Crystal; System; Functional; Remark; Defect–wall interaction energy, with attraction counted as positive [eV]; Absolute energy difference between the two domains [eV]
B_Ga–Sc_Ga complex at a (21-30)-oriented 180° domain wall in wurtzite-phase GaN; an IDB* with a kink every 2½ cells, whose step moves those kinks, charge 0, defect at (0.333, 0.667, 0) and (-0.667, -0.333, 0) of the non-polar parent's cell, one defect per 87 Å² of wall; PBEsol on r²SCAN+rVV10 geometries; not checked against measurements; 0.321; 0.000